First-principles data

rev-vdW-DF2//r²SCAN+rVV10 gives the reaction OH* + PhSH → SPh* + H2O (PhSH = benzenethiol) on a-SiO2 (4.1 OH/nm²) (simulation cell cross-section 1.45 nm²) (remark: r2SCAN+rVV10 missed its lab check on barriers; one patch of a glass that a learned potential made; the slab has a lower form) an activation barrier (from the adsorbed state) of 1.80 eV and a transition-state energy (relative to the separated reactants) of 0.91 eV.